Computed values

Rh thermal ALD on the Rh(111) surface with Rh(acac)3 as the precursor and Al(CH3)3 as the co-reactant, doses: 10 Pa for 2 s then 100 Pa for 10 s, with 5 s purges, acac: acetylacetonate
functional: a mean-field microkinetic model on rev-vdW-DF2 (worse than guessing on published processes)
remark: this model missed its lab check; the model has no sink for the precursor's carbon, so any that stays limits growth; saturation is unsure, as dense layers rebuild the surface; no growth of Rh, with solid C favoured; that may be false, as this functional puts deposition too far uphill; not yet steady
net Rh growth per cycle (100 °C): 0.00 atoms/nm²